| Compound | Method | Remark | Result |
|---|---|---|---|
| CH2CHCHC(ads) → CHCHCHC(ads) + H(ads) on the Ru(0001) surface | RPBE//rev-vdW-DF2 | - | forward activation barrier from the adsorbed reactant 0.42 eV |
| the reaction SiH2F2* → SiH2F* + F* on Mo(111) | rev-vdW-DF2 | this method missed its lab check; it probably has a faster way to split | forward activation barrier from the adsorbed reactant 0.13 eV; apparent activation barrier, referenced to the gas-phase reactant -1.32 eV |